According to DFT-r2SCAN, the (100) surface of Sr6MgAg (space group I4/mmm) (11.4 Å film) has an E_vac − E_F of 2.64 eV.
According to HSEsol, the (100) tetragonal Ag2LaSi2 surface (space group I4/mmm) (8.5 Å slab) has an E_vac − E_F of 3.87 eV.
At the DFT-HSE06 level, the (110) tetragonal W3GeSi5 surface (space group I4mm) (9.1 Å slab) shows an E_vac − E_F of 4.36 eV.
At the vdW-DF-cx level, the (001) tetragonal AuTi2 surface (space group I4/mmm) (22.3 Å slab) shows an E_vac − E_F of 4.18 eV.
According to DFT-PBEsol, the (001) tetragonal ZnCu4Ni4 surface (space group I4/mmm) (3.6 Å slab) has an E_vac − E_F of 5.01 eV.
According to DFT-r2SCAN, the (110) cubic ZnBa surface (space group Pm-3m) (16.9 Å slab) has an E_vac − E_F of 2.44 eV.
According to DFT (LDA), the (11-20) trigonal WNbTa2C2 surface (space group P3m1) (4.6 Å slab) has an E_vac − E_F of 3.93 eV.
According to DFT-PBEsol, the (11-20) surface of YHfPt4Ga2 (space group P-6m2) (4.3 Å film) has an E_vac − E_F of 4.33 eV.